Simulation summary

According to PBEsol on r2SCAN+rVV10 geometries, a free-standing (110) film of 6 cation layers cut from rutile (P42/mnm) TiO2 (2×1 cell, bare, doped with 2 Sc for Ti and 1 O vacancy per 38 Å² cell, dopants in the second cation layer) (remark: not checked against measurements) has a solution energy (taking up bixbyite Sc2O3 and giving off rutile TiO2) of 0.832 eV per Sc and a change on doping in the vacuum-level step (face near the dopants minus far face) of -0.41 eV.